Computed values

Q: What does DFT-r2SCAN give for AsGa$_8$P$_3$Sb$_4$ (space group C2, no. 5) (in the Al$_8$AsP$_3$Sb$_4$ lattice)?
A: The avg. NN distance r$_{NN}$ is 2.464 Å and the avg. NN distance at the Ga site (4 neighbors) is 2.535 Å.

Task: estimate the DFT-r2SCAN result for Ge$_3$Hg$_4$Sr (space group P4/mmm, no. 123).
Answer: calculated VBM–CBM gap 0.00 eV